Pd4AgZn5 [No. 123] | r²SCAN | minimum Pd–Zn interatomic distance 2.63 Å | minimum Ag–Zn interatomic distance 2.78 Å